compound; case; functional; remark; thermochemical reaction threshold ΔE(0 K) [eV]
gas-phase dissociative electron attachment e⁻ + Ta(NtBu)(OH) → Ta(OH)⁻ + NtBu; -; ωB97M-V//ωB97X-D3(BJ); "not checked against measurements; spin-contaminated"; 5.52
gas-phase ion-pair process e⁻ + BH2(NH2) → BH2⁺ + NH2⁻ + e⁻; -; PBE0-D3(BJ)//ωB97X-D3(BJ); not checked against measurements; 13.84
the gas-phase dissociative ionization e⁻ + SnI3 → SnI2⁺ (rearranged) + I + 2 e⁻; -; CCSD(T)//ωB97X-D3(BJ); not checked against measurements; 9.70
gas-phase dissociative ionization e⁻ + CuCp(thf) → CuCp⁺ + THF + 2 e⁻; thf: tetrahydrofuran; r²SCAN-D4//ωB97X-D3(BJ); not checked against measurements; 8.65
gas-phase dissociative ionization e⁻ + GaBr3(thf) → GaBr3⁺ + THF + 2 e⁻; thf: tetrahydrofuran; PBE0-D3(BJ)//ωB97X-D3(BJ); not checked against measurements; 11.30
gas-phase dissociative ionization e⁻ + InMe2(vinyl) → InMe2 + C2H3⁺ + 2 e⁻; -; PBE0-D3(BJ)//ωB97X-D3(BJ); not checked against measurements; 11.64
gas-phase dissociative electron attachment e⁻ + AlH(NEt2) → Al(NEt2) + H⁻; -; ωB97M-V//ωB97X-D3(BJ); not checked against measurements; 0.86
the gas-phase dissociative electron attachment e⁻ + P(OEt)3 → P(OEt)2 + OEt⁻; -; PBE0-D3(BJ)//ωB97X-D3(BJ); not checked against measurements; 2.23